Computed values

Hf2NiAl3 (space group R-3m, rhombohedral) by PBEsol+DMFT => largest lasting moment of a d shell in the paramagnet 0.077 μB, largest instantaneous moment of a d shell 1.021 μB, mass enhancement of the quasiparticles 1.061
TiAuNiGa (space group F-43m, cubic) by LAK => theoretical band gap 0.0 eV
Cd3STe2 (space group P1) by HSE06 hybrid DFT => theoretical smallest direct gap 1.063 eV
K2GaBSe4 (space group Ama2) by DFT (PBEsol) => mean electron mass 0.30 m_e